Compound  Space group  System  Functional  Remark  Result
orthorhombic Mo4RuPt2Ni  Amm2  -  DFT (r2SCAN)  -  V/N 14.6 Å3/atom
monoclinic NdY3S6  P2_1/m  -  MACE-MPA-0 (machine-learned potential)  -  E_form -2.10 eV per atom
monoclinic In3Al2AsSb4  C2  neutral Al monovacancy (V_Al), 30-atom cell, from the pure elements  r2SCAN+SOC  doubtful: it includes the strain energy of another functional's geometry  energy of formation 3.00 eV
monoclinic In2Al3P5  C2  Sn at the In position (Sn_In), 1 in 6  WC  doubtful: it includes the strain energy of another functional's geometry  substitutional energy 1.27 eV
Ba2Fe2OSe2F2  I4/mmm  (100) surface, 8.2 Å film  hybrid DFT (HSE06)  -  net spin moment 0.84 Bohr magnetons per atom
tetragonal La8Sb5Te  I-4  neutral Sb monovacancy (V_Sb) (site 1 of 2), 28-atom cell, from the pure elements  DFT (PBEsol)  -  energy of formation 3.74 eV
CsYCdBr6  P312  (11-20) surface, 14.3 Å film  hybrid DFT (HSE06)  -  ⟨dNN⟩ 2.810 angstrom; slab thickness between the outermost nuclei 13.92 angstrom; min. internuclear distance 2.512 angstrom
monoclinic ScGaSi2O7  C2  -  DFT (r2SCAN)  -  crystal density 3.925 g/cm³; ⟨dNN⟩ 1.698 angstrom; cell parameter a 6.375 angstrom; lattice constant b 8.286 angstrom; unit-cell parameter c 4.637 angstrom; lattice parameter β (conventional cell) 102.3 degrees
tetragonal Ti3Ru8Al5  I4mm  Sn at the Al position (Sn_Al) (site 1 of 5), 1 in 10  DFT (r2SCAN)  -  substitutional energy 1.00 eV
monoclinic MoW2Al3O12  C2/m  -  SCAN  doubtful: the cells may differ in a second way, such as a distortion that only some of them made, so their differences needn't come from the stated change  DOS near EF (about ±0.4 eV) 0.183 states/eV per atom
rhombohedral Ag2Al3 (10-11)  R-3m  7.6 Å film  WC  doubtful: it includes the strain energy of another functional's geometry  γ_surf 1.05 J/m2
monoclinic SrH2PbO2Br2  Cm  N at the O position (N_O) (2-fold site), 1 in 16  DFT (PBEsol)  -  total magnetic moment per cell 1 Bohr magnetons